DFT results

formula & symmetry & case & method & remark & result \\
\hline
LaNdAl2O6 & I-42m & - & DFT (r2SCAN) & - & mean atomic volume 10.8 A^3/atom \\
Cu₂Ba₂Se₃ & Cm & - & DFT (r2SCAN) & - & magnetic moment 0.00 μB/atom \\
BiSe₂ & C2/m & - & a photovoltaic cell's simulation (drift-diffusion, with HSE06's gap and AMSET on r2SCAN's bands) & - & power conversion efficiency under 520 nm laser illumination 13.2 %; FF under 520 nm laser irradiation 71 %; short-circuit current per unit incident power under 520 nm laser illumination 419 mA/W; open-circuit voltage under 520 nm laser illumination 0.45 V \\
MnTaNb2S6 & P1 & - & r2SCAN+rVV10 & - & calculated bandgap energy 0.00 eV \\
BiSc₂S & R3̄m & - & DFT (r2SCAN) & - & mean atomic volume 21.9 A^3/atom \\
CSb₃ & P3̄m1 & - & r2SCAN+rVV10 & - & mean atomic volume 26.5 A^3/atom \\
Ti₂AlAgO₆ & C2/m & - & DFT (r2SCAN) & - & D_calc 4.99 g/cc; formation energy with respect to competing phases 29 meV/atom; cohesive energy 6.13 eV/atom \\
ZrMnYCaO₆ & Cc & (010) face & DFT (r2SCAN) & - & ionization potential 4.64 eV \\
Ti2TcO6 & Imm2 & (201) surface & DFT (r2SCAN) & - & surface energy per unit area 1.07 J/m2 \\
CuGe2O5 & Pmma & - & DFT (r2SCAN) & - & enthalpy of formation -1.49 eV/atom \\
SnCoY₂O₆ & R3 & - & r2SCAN+U+rVV10 & - & calculated bandgap energy 3.24 eV \\
CoZnAg₂S₃ & Ima2 & - & r2SCAN+rVV10 & - & D_calc 5.83 g/cc; formation energy with respect to competing phases 88 meV/atom; cohesive energy 3.60 eV/atom; density of states at the Fermi level 0.07 per eV per atom \\
PtMnS₄ & Imma & - & DFT (r2SCAN) & - & calculated bandgap energy 0.83 eV \\
Cu2PdO3 & C2/c & - & r2SCAN+U & not an altermagnet & transport spin polarization for the optimal current direction 0.00 %; maximum altermagnetic spin splitting 0.00 eV; avg. altermagnetic splitting ΔE_avg 0.000 eV \\
Au₂V₅Nb & P4̄m2 & (201) face & DFT (r2SCAN) & - & surface energy per unit area 2.26 J/m2 \\
GaCo₂Ge & P6̄m2 & - & DFT (r2SCAN) & - & mean atomic volume 12.5 A^3/atom \\
ReNa₅O₆ & C2/m & - & r2SCANh & - & calculated bandgap energy 3.57 eV \\
Fe₂BaN₂ & Ibam & without spin polarization & DFT (r2SCAN) & - & enthalpy of formation -0.23 eV/atom \\
Pb₄Sr₁₂Po₃Te₁₃ & R3̄m & - & r2SCAN+rVV10 & - & magnetic moment 0.00 μB/atom \\
Mn₄MgGe₃ & P4mm & - & DFT (r2SCAN) & - & D_calc 5.75 g/cc; formation energy with respect to competing phases 65 meV/atom; cohesive energy 3.45 eV/atom; density of states at the Fermi level 0.37 per eV per atom \\
Ni2MoO5 & P-1 & - & r2SCAN+U & - & site magnetic moment (max.) 1.69 Bohr magnetons; volume magnetization μ_0M 0.00 T; absolute DOS spin polarization at E_F 38 %; ferromagnetic stabilization energy relative to the lowest competing magnetic order -53 meV per magnetic atom \\
BaPoO₃ & Imma & - & hybrid DFT (HSE06) & - & calculated min. direct gap 0.34 eV \\
MnNbSi & P6̄2m & - & DFT (r2SCAN) & - & magnetic moment 0.00 μB/atom \\
TiNa₈O₆ & I4̄ & - & DFT (r2SCAN) & - & magnetic moment 0.00 μB/atom \\